MgCdC2N4 in R-3m, (1,1) superlattice / PBEsol / C33: 319.0 GPa / C44: 7.71 GPa / Poisson's ratio (Voigt–Reuss–Hill average): 0.386
PtZrSe3Te in P3m1 / rev-vdW-DF2 / C33: 31.25 GPa / C44: 18.08 GPa / Poisson's ratio (Voigt–Reuss–Hill average): 0.225
Ti4V4C3N in I4mm / PBEsol / C33: 374.2 GPa / C44: 131.9 GPa / Poisson's ratio (Voigt–Reuss–Hill average): 0.254 / longitudinal acoustic velocity (polycrystalline average): 8.566 km/s / S-wave velocity of the polycrystalline material: 4.918 km/s / θD from elastic constants: 726.9 K
Sn2As2STe4 in P-3m1 / rVV10 / C33: 51.24 GPa / C44: 34.21 GPa / Poisson's ratio (Voigt–Reuss–Hill average): 0.245
BaHfAs2 in P6_3/mmc / PBEsol / C33: 130.0 GPa / C44: 57.99 GPa / Poisson's ratio (Voigt–Reuss–Hill average): 0.266 / longitudinal acoustic velocity (polycrystalline average): 3.996 km/s / S-wave velocity of the polycrystalline material: 2.256 km/s / θD from elastic constants: 254.4 K
SrLa2Zn3 in P4/mmm / PBEsol / C33: 69.74 GPa / C44: 30.58 GPa / direction-averaged Drude plasma frequency: 3.522 eV / free-carrier plasma energy in the ab plane: 3.744 eV / bare c-axis plasma frequency ωp,c: 3.031 eV / bulk resistivity × MFP, directional mean: 18.52 10⁻¹⁶ Ω m²
Ni3In2Ge in P6/mmm / PBEsol / C33: 234.7 GPa / C44: 48.32 GPa / Poisson's ratio (Voigt–Reuss–Hill average): 0.321 / longitudinal acoustic velocity (polycrystalline average): 4.889 km/s / S-wave velocity of the polycrystalline material: 2.508 km/s / θD from elastic constants: 333.1 K
BaZrIr in P4/nmm / PBEsol / C33: 41.89 GPa / C44: 11.94 GPa / direction-averaged Drude plasma frequency: 3.136 eV / free-carrier plasma energy in the ab plane: 3.154 eV / bulk resistivity × MFP, directional mean: 17.03 10⁻¹⁶ Ω m² / ρ0λ within the basal plane: 17.00 10⁻¹⁶ Ω m²